Calculated properties

Calculations on KAuCd₂ in R3m with vdW-DF3-opt2 yield a magnetic moment of 0.00 μB per atom. Calculations on AgMg₂GaS₄ in Pmn2₁ with TASK yield a computed Eg^dir − Eg (TASK) of 0.01 eV. Calculations on Cu₂CdSiS₄ in Pmn2₁ (temperature: 300, mass of: Si, mass: 72.6) with Boltzmann equation in r2SCAN, with Si's mass set to 72.6 yield a Tr(κph)/3 at room temperature from the phonon Boltzmann equation at the r2SCAN level, with one atomic species assigned a different mass of 4.12 W/(m·K), a lattice thermal conductivity along the most conductive direction at room temperature (BTE, r2SCAN, atomic mass of one element changed) of 4.55 W/(m·K), a lattice thermal conductivity along the least conductive direction at room temperature (BTE, r2SCAN, one element's atomic mass modified) of 3.48 W/(m·K), a r2SCAN-BTE phonon thermal conductivity anisotropy factor (highest/lowest direction) at room temperature after changing the atomic mass of one element of 1.31, a r2SCAN BTE isotope-pure κph at room temperature, averaged over directions, with one element assigned a different mass of 4.16 W/(m·K) and a mean relative phonon linewidth at room temperature (BTE, r2SCAN, one element's mass changed) of 2.95 %. With linear response in r2SCAN, we obtain for La7Rh5 in C2/m an electron-phonon coupling constant λ of 0.57.